DFT results

- In3AlSb4 (space group Pm), -1% uniaxial strain along [100]: SevenNet-l3i5 (machine-learned potential) mean atomic volume 35 Å3/atom
- Ba3AsPO8 (space group R3m), +3% uniaxial strain along [0001]: PBEsol+D3 direction-averaged hole mass m$_h$ (harmonic mean) 2.574 m_0